Q: What does GGA-PBEsol give for Zr2Zn2GaAl (space group P-6m2)?
A: The density of states within about 0.2 eV of the Fermi energy is 0.367 states/eV per atom, the VRH shear modulus G is 85.72 GPa, the Hill Young's modulus E_H is 207.8 GPa, the single-crystal elastic constant C11 is 236.9 GPa, the single-crystal elastic constant C12 is 60.14 GPa and the single-crystal elastic constant C13 is 79.04 GPa.